## tetragonal Co$_2$FeAl in No. 123, germanium on the aluminum site, 25% Ge substitution
DFT (PBEsol) results
density of states N(E) averaged over approximately E$_F$ ± 0.4 eV: 0.497 states/eV per atom
spin polarization near E$_F$: -18.90 %
net μ$_{spin}$ per cell: 20.84 Bohr magnetons
maximum local spin moment: 2.869 Bohr magnetons

## monoclinic ZrWAl$_6$ in No. 12, neutral zirconium-on-aluminum antisite (next to 8 Al, 2 W and 2 Zr), 24-atom simulation cell, +1% equibiaxial strain parallel to (001), a {101} plane of the underlying tetragonal lattice
DFT (PBE) results
density of states N(E) averaged over approximately E$_F$ ± 0.4 eV: 0.280 states/eV per atom